Calculated properties

| compound | symmetry | functional | electron-phonon coupling λ |
|---|---|---|---|
| Rh2CaB2N | I4/mmm, No. 139 | linear response in PBEsol | 0.35 |
| NbH | Cmme, No. 67 | linear response in r²SCAN | 0.34 |